Compound  Symmetry  Case  Method  Result  observed
delafossite LaCuO2  R-3m  temperature: 300  HSE  lattice thermal conductivity along the c axis at 300 K (BTE, HSE06) 25.02 W/mK  -
cubic scandium(III) oxide  Ia-3, #206  temperature: 300  HSE  lattice thermal conductivity along the c axis at 300 K (BTE, HSE06) 14.22 W/mK  thermal conductivity 18 W/(m K) (cubic)
Cs4Cu2Cd5S8  C2, #5  temperature: 300  HSE  lattice thermal conductivity along the c axis at 300 K (BTE, HSE06) 0.29 W/mK  -
cooperite (platinum monosulfide)  -  temperature: 300  HSE  lattice thermal conductivity along the c axis at 300 K (BTE, HSE06) 89.49 W/mK  -
CoGaO3  C2/m, #12  temperature: 300  HSE  lattice thermal conductivity along the c axis at 300 K (BTE, HSE06) 37.28 W/mK  -
CuTaO3  R-3c, #167  temperature: 300  HSE  lattice thermal conductivity along the c axis at 300 K (BTE, HSE06) 6.18 W/mK  -
Be2ZnAs2  P-421m, #113  temperature: 300  HSE  lattice thermal conductivity along the c axis at 300 K (BTE, HSE06) 8.33 W/mK  -
CsTiMoO4(AsO4)  P3  temperature: 300  HSE  lattice thermal conductivity along the c axis at 300 K (BTE, HSE06) 0.40 W/mK  -
YCo3O6  Cmcm, #63  temperature: 300  HSE  lattice thermal conductivity along the c axis at 300 K (BTE, HSE06) 19.47 W/mK  -
CsCuO  I4/mmm, #139  temperature: 300  HSE  lattice thermal conductivity along the c axis at 300 K (BTE, HSE06) 0.91 W/mK  -
BeCo2O4  Fd-3m, #227  temperature: 300  HSE  lattice thermal conductivity along the c axis at 300 K (BTE, HSE06) 75.62 W/mK  -
In6WO12  R-3, #148  temperature: 300  HSE  lattice thermal conductivity along the c axis at 300 K (BTE, HSE06) 3.46 W/mK  -
Ba3SrGa4Al2O12Te  Cm, #8  temperature: 300  HSE  lattice thermal conductivity along the c axis at 300 K (BTE, HSE06) 1.12 W/mK  -
BeB2O4  I-4  temperature: 300, grain: 20  HSE  lattice thermal conductivity along the c axis at 300 K (BTE, HSE06) 174.05 W/mK  -
ordered Mg2W1.5Mo1.5O8  P3m1, #156  temperature: 300  HSE  lattice thermal conductivity along the c axis at 300 K (BTE, HSE06) 8.20 W/mK  -
3R-CuRhO2  -  temperature: 300  HSE  lattice thermal conductivity along the c axis at 300 K (BTE, HSE06) 100.44 W/mK; HSE06 gain in phonon thermal conductivity at 300 K on removing isotope scattering 3.7 %  -